DFT results

## gaseous SiFCl2I, name: dichlorofluoroiodosilane
CCSD(T)//ωB97X-D3(BJ) results
vertical ionization energy: 10.35 eV
IE_ad: 9.92 eV

## a-SiO$_2$/a-InGaZnO$_4$ stack, O vacancy with added Cl (charge +1; 0.6 Å into the amorphous InGaZnO4 from the interface; nearest its centre are Cl at 0.0 Å, Si at 2.1 Å and Ga at 2.6 Å) in a stack
PBEsol on HSE06 geometries results
remark: atoms' shifts narrowly missed their lab check; one small model of the interface; includes a wider rearrangement of the stack
initial-state Si 2p binding energy shift due to the defect, for a single atom 2.1 Å from the defect centre: 0.70 eV
initial-state Ga 2p binding energy shift due to the defect, for a single atom 2.6 Å from the defect centre: 0.16 eV
change in O 1s binding energy on introducing the defect (initial-state model, single atom, lower in value of 2 kinds of site 2.9 Å from the defect centre): 0.35 eV
defect-induced O 1s core-level binding energy shift (initial-state approximation, mean of 2 atoms at 2.9 Å from the defect centre, higher-valued of 2 groups there): 0.48 eV
initial-state In 3d binding energy shift due to the defect, for a single atom 2.9 Å from the defect centre: 0.41 eV
mean initial-state O 1s core-level shift (CLS) in binding energy due to the defect for 2 atoms at 3.0 Å from its centre: 0.35 eV